Calculated properties

crystal, space group, system, method, remark, surface energy [J/m²]
Cu2GeO3(010) surface, No. 9, 5.3 Å film, vdW-DF2, doubtful: it includes the strain energy of another functional's geometry, 0.69